zirconium manganese oxide (ZrMnO4) [P2_1/c, #14] by r2SCAN -> ρ 5.307 g/cm³, average nearest-neighbor distance 1.923 Å, unit-cell parameter a 5.504 Å, lattice parameter b 4.674 Å, c-axis lattice parameter 5.503 Å, cell angle beta (conventional cell) 111.7 deg